At the DFT (PBEsol) level, the Al2Cu3Hf2Ni (11-20) surface (P3m1, trigonal) (6.2 Å film) shows a surface energy of 2.1 J/m2.
At the DFT (r2SCAN) level, a neutral H interstitial in Ba3Au (Cmcm) (24-atom cell) shows a displacement d_max of the most displaced host atom of 0.543 angstrom.
According to MACE-MPA-0 (machine-learned potential), a neutral C interstitial defect (C_i) in CrIr5Mo2 (Amm2, orthorhombic) (32-atom cell, from the pure elements) has a ΔE_f of 1.5 eV.
According to r2SCAN+SOC, a neutral N vacancy (next to 5 Ti) in TiNbCN (P-6m2) (36-atom cell, from the pure elements) has a ΔE_f of 3.5 eV.
According to optB88-vdW, RuTi2W (P4/mmm, tetragonal) has an electronic DOS in a window of about ±0.2 eV centered on the Fermi energy of 0.792 states/eV per atom and a ⟨v_F⟩ of 4.997 10⁵ m/s.
At the SevenNet-0 (machine-learned potential) level, a Sc-on-Ti substitution (Sc_Ti) in GaIr2Ti (P4/mmm, tetragonal) (1 in 8) shows an energy of substitution of -0.5 eV.
According to r2SCAN+D3(BJ), Sn substituting for Mg in Ba2MgGa7 (P-4m2) (1 in 4) has an energy of substitution of -0.1 eV.
According to hybrid DFT (HSE06), NbO4W (I41md, tetragonal) has an electronic DOS in a window of about ±0.4 eV centered on the Fermi energy of 0.264 states/eV per atom.
At the r2SCAN+D3(BJ)+SOC level, the AsBiSr (0 0 1) surface (Cmcm, orthorhombic) (6.5 Å film) (remark: doubtful) shows an electronic DOS in a window of about ±0.2 eV centered on the Fermi energy of 0.526 states/eV per atom.
At the DFT (PBEsol) level, a neutral N interstitial defect (N_i) in CTa (I4/mmm, tetragonal) (under -1.6% of biaxial strain in the (001) plane, 32-atom cell) shows a displacement d_max of the most displaced host atom of 0.237 angstrom.
At the DFT (r2SCAN) level, I4MoOTl (P1, triclinic) (remark: not the ground state) shows a largest local magnetic moment (spin contribution) of 0.473 μ_B.
According to DFT (PBEsol), Ga substituting for Si (site 1 of 3) in TiCo6Si6 (P-31m) (1 in 18) has an energy of substitution of 1.0 eV.